{"formula": "cubic Na₃ScI₆", "sg": "Fm3̄m, #225", "xc": "HSE06", "computed lowest direct bandgap [eV]": 3.325}
{"formula": "tetragonal SrCaHf₂O₆", "sg": "I4̄2m, #121", "xc": "PBEsol", "computed lowest direct bandgap [eV]": 4.186}
{"formula": "tetragonal CsAgO", "sg": "I4/mmm, #139", "xc": "HSE06@PBE", "computed lowest direct bandgap [eV]": 2.944}
{"formula": "trigonal InAlPAs", "sg": "P3m1, #156", "xc": "GW (G₀W₀@PBE)", "computed lowest direct bandgap [eV]": 1.336}
{"formula": "GaSc5N6", "sg": "P-6m2", "xc": "GW (G₀W₀@PBE)", "computed lowest direct bandgap [eV]": 2.370}
{"formula": "monoclinic PbSi₅N₈", "sg": "Pm, #6", "xc": "LDA", "computed lowest direct bandgap [eV]": 1.565}
{"formula": "monoclinic Y₂GeSiO₇", "sg": "Cm, #8", "case": "under uniaxial strain of +3% in the [001] direction", "xc": "GW (G₀W₀@PBE)", "computed lowest direct bandgap [eV]": 6.670}
{"formula": "monoclinic SnGe₃Se₂Te₂", "sg": "Pm, #6", "xc": "r2SCAN+rVV10", "computed lowest direct bandgap [eV]": 0.671}
{"formula": "Cs2PdI2F4", "sg": "C2/m", "case": "+2.4% biaxial strain in the (010) plane, other dimensions held", "xc": "GLLB-SC", "computed lowest direct bandgap [eV]": 1.878}
{"formula": "tetragonal Te₃MoO₁₂", "sg": "P4/m, #83", "xc": "r2SCAN", "computed lowest direct bandgap [eV]": 1.090}
{"formula": "rhombohedral Al₄C₃", "sg": "R3̄m, #166", "case": "-3% isotropic strain within the (0001) plane", "xc": "r2SCAN", "computed lowest direct bandgap [eV]": 2.387}
{"formula": "tetragonal MgPb₄SSe₄", "sg": "I4mm, #107", "case": "+2.4% (110) biaxial strain, out-of-plane dimension fixed", "xc": "PBE", "computed lowest direct bandgap [eV]": 0.828}